- hcp ruthenium (P6₃/mmc), Co-vacancy complex (CoRu–VRu), in the lowest form on its migration path: r²SCAN (remark: a rival form or path lies close; the same calculation in PBEsol missed its lab check) lowest principal value of the elastic dipole (positive if it expands the crystal) -14.7 eV, middle principal value of the elastic dipole (positive if it expands the crystal) -12.5 eV, highest principal value of the elastic dipole (positive if it expands the crystal) -10.8 eV
- methylated amorphous SiO2 (a model of SiOCH), with 2.8 Si-CH3 and 1.4 OH per nm², reaction O-H* + Ru(EtCp)(dmpd) → O-Ru(EtCp)* + Hdmpd (Ru(EtCp)(dmpd) = (2,4-dimethylpentadienyl)(ethylcyclopentadienyl)ruthenium) at a full inhibitor layer of bis(dimethylamino)dimethylsilane (bound by SiMe2(NMe2)2 + H* → SiC4H12N* + C2H7N; 0.7 per nm²), 1.45 nm² cell: r2SCAN+rVV10 (remark: not checked against measurements; one patch of a glass that a learned potential made; the slab may have a lower form; the top may be a constrained point on the way into the layer) transition-state energy (relative to the separated reactants) 1.14 eV, shift of the transition-state energy by the inhibitor (inhibited less uninhibited surface, each at its best site) 0.70 eV
- reduced-density amorphous InGaZnO₄ (ρ = 4.75 g cm⁻³), In atom (bonded to 5 O at 2.10 to 2.52 Å), defect-free, quenched sample 1: r²SCAN (remark: such values missed their lab check, which had only other elements; a learned potential made the glass; the sign means little, as η is near 1) quadrupole coupling C_Q of ¹¹⁵In -127 MHz, field-gradient asymmetry η 0.92
- diamond cubic silicon (Fd3̄m), Ir at an interstitial site (Irᵢ), charge 0, spin 1/2, about Cs symmetry, nucleus: Ir with 6 Si at 2.33 to 2.44 Å, part of the defect, 2.33 Å from the atom with the most spin: PBEsol on HSE06 geometries (remark: transition-metal guests' couplings missed their lab check; much of the isotropic part may be the PAW potential's error; the PAW potential made test molecules' isotropic parts too large; the orbital term is left out, and may be large; the isotropic part lacks core polarization) isotropic ¹⁹³Ir hyperfine coupling a -15.2 MHz